Simulation summary

formula, symmetry, case, method, DFT-MD volume of the crystalline solid at 1000 K [Å3/atom]
Al14AuPt3Ti2, I4mm, "temperature: 1000, phases: crystal", r²SCAN, 17.29